DFT-PBEsol gives CdHgZnSe3 in Cc a volume of 26.3 Å³ per atom.